{"compound": "ordered InSe0.5S0.5", "space_group": "R3m", "method": "PBE+D3(BJ)", "elastic constant C13 [GPa]": 14.13, "elastic constant C33 [GPa]": 34.88, "elastic constant C44 [GPa]": 10.47}
{"compound": "(11-20) AlGaNP surface", "space_group": "R3m", "system": "5.3 Å thick layer", "method": "PBE", "average nearest-neighbour interatomic distance [Å]": 1.989, "geometric slab thickness excluding atomic radii [Å]": 4.345, "minimum interatomic distance [Å]": 1.811}
{"compound": "Al2NP", "space_group": "P3m1", "system": "neutral aluminum self-interstitial, 36-site supercell, all Δμ = 0 relative to the elemental phases", "method": "MACE-MPA-0 (machine-learned potential)", "E_form [eV]": 1.90}
{"compound": "ordered Ge0.9Si0.1", "space_group": "R3m", "method": "PBE", "polycrystalline shear modulus in the Voigt-Reuss-Hill approximation [GPa]": 46.24, "Hill-averaged Young's modulus [GPa]": 111.3, "elastic constant C11 [GPa]": 129.6, "elastic constant C12 [GPa]": 33.09, "elastic constant C13 [GPa]": 24.78}
{"compound": "(010) AlB2N3 surface", "space_group": "Cm", "system": "7.9 Å thick layer", "method": "HSE06@PBE", "E_vac − E_CBM [eV]": 2.36}
{"compound": "tin(II) oxide (SnO)", "space_group": "Pmn21", "system": "two-dimensional (2D) nanosheet, 1-layer", "method": "HSE06@PBE", "ionization energy [eV]": 6.03, "observed": "SnO (P4/nmm): ionisation energy 4.65 eV (film, p-type, measured in air, photoelectron spectroscopy in air)"}
{"compound": "(100) FeB-type titanium monosilicide surface", "system": "16.3 Å thick layer", "method": "PBE", "E_surf [J/m2]": 2.32}
{"compound": "ε-cobalt monosilicide", "system": "zinc-for-cobalt substitution, 1 out of 16", "method": "PBEsol", "remark": "doubtful", "net spin magnetisation per cell [μB]": 0.446, "maximum atom-resolved spin moment [μB]": 0.040}
{"compound": "AlScCS", "space_group": "Pmm2", "system": "neutral sulfur vacancy, 32-site supercell, all Δμ = 0 relative to the elemental phases", "method": "LDA", "remark": "doubtful: it includes the strain energy of another functional's geometry", "E_form [eV]": 4.60}
{"compound": "(010) B3SbAs2 surface", "space_group": "Imm2", "system": "15.7 Å thick layer", "method": "r2SCAN", "average nearest-neighbour interatomic distance [Å]": 2.097, "geometric slab thickness excluding atomic radii [Å]": 14.37, "minimum interatomic distance [Å]": 2.067}
{"compound": "α-cristobalite silicon(IV) oxide", "system": "gallium-for-silicon substitution, with 25% gallium", "method": "PBE", "unit-cell parameter a [Å]": 5.223, "c-axis lattice parameter [Å]": 7.158, "average distance from the impurity site to the 4 nearest atoms [Å]": 1.840, "relative variation of the volume per atom [%]": 5.905}
{"compound": "GeSb2Se4", "system": "neutral selenium vacancy (site 3 of 4) in a sheet, supercell of 28 atoms", "method": "rev-vdW-DF2", "remark": "doubtful", "workfunction [eV]": 4.90}